Simulation summary

Q: What does r²SCAN give for MoW2N6 in No. 21?
A: The longest Mo–X distance (X = first-shell neighbor) is 1.835 angstrom.

Measurements on TiN (Fm-3m) find a resistivity of 25 μΩ cm (rock-salt).
Q: What does GGA-PBEsol give for rock-salt TiN in Fm-3m?
A: The electrical resistivity at 300 K is 14.1 micro-ohm cm.

Task: estimate the PBE0 result for Pb3CdSTe3 in No. 160.
Answer: volume per atom 30.7 A^3/atom

Task: estimate the HSE result for Pt2CdGa in No. 123.
Answer: bulk modulus B 166 GPa